DFT results

Compound & Symmetry & Method & Result \\
\hline
orthorhombic V$_2$N & Pbcn & DFT (r2SCAN) & Bader partial charge averaged over V sites 0.89 e; Bader partial charge averaged over N sites -1.78 e \\
monoclinic La$_3$NiPd & P2$_1$/m & DFT (r2SCAN) & Bader partial charge averaged over La sites 0.95 e; Bader partial charge averaged over Ni sites -1.13 e; Bader partial charge averaged over Pd sites -1.71 e \\
monoclinic CsNpI$_4$ & C2/c & r2SCAN+U & Bader partial charge averaged over Cs sites 0.85 e; Bader partial charge averaged over Np sites 1.86 e; Bader partial charge averaged over I sites -0.68 e \\
monoclinic V$_3$Mo$_6$Cr$_2$ & C2/m & DFT (r2SCAN) & Bader partial charge averaged over V sites 0.62 e; Bader partial charge averaged over Mo sites -0.32 e; Bader partial charge averaged over Cr sites 0.04 e \\
monoclinic Ba$_2$Pt$_6$GaSb & C2/m & DFT (r2SCAN) & Bader partial charge averaged over Ba sites 1.39 e; Bader partial charge averaged over Pt sites -0.66 e; Bader partial charge averaged over Ga sites 0.65 e; Bader partial charge averaged over Sb sites 0.55 e \\
L12 HfAl$_3$ & Pm$\bar{3}$m & DFT (r2SCAN) & Bader partial charge averaged over Hf sites 0.68 e; Bader partial charge averaged over Al sites -0.23 e \\
monoclinic CaBeTeO$_5$ & C2/c & DFT (r2SCAN) & Bader partial charge averaged over Ca sites 1.63 e; Bader partial charge averaged over Be sites 1.77 e; Bader partial charge averaged over Te sites 3.52 e; Bader partial charge averaged over O sites -1.38 e \\
tetragonal BaIrZn$_2$Ge & P4/mmm & DFT (r2SCAN) & Bader partial charge averaged over Ba sites 1.16 e; Bader partial charge averaged over Ir sites -1.23 e; Bader partial charge averaged over Zn sites 0.12 e; Bader partial charge averaged over Ge sites -0.17 e \\
monoclinic Cs$_3$CrF$_6$ & C2/m & r2SCAN+U & Bader partial charge averaged over Cs sites 0.92 e; Bader partial charge averaged over Cr sites 2.05 e; Bader partial charge averaged over F sites -0.80 e \\
monoclinic SrPO$_3$F & P2$_1$/c & DFT (r2SCAN) & Bader partial charge averaged over Sr sites 1.72 e; Bader partial charge averaged over P sites 3.87 e; Bader partial charge averaged over O sites -1.58 e; Bader partial charge averaged over F sites -0.86 e \\
GdGeSbO6 & P312 & DFT (r2SCAN) & Bader partial charge averaged over Gd sites 2.30 e; Bader partial charge averaged over Ge sites 2.54 e; Bader partial charge averaged over Sb sites 3.07 e; Bader partial charge averaged over O sites -1.32 e \\
orthorhombic Hf$_2$ZrCo & Pnma & DFT (r2SCAN) & Bader partial charge averaged over Hf sites 0.62 e; Bader partial charge averaged over Zr sites 0.95 e; Bader partial charge averaged over Co sites -2.18 e \\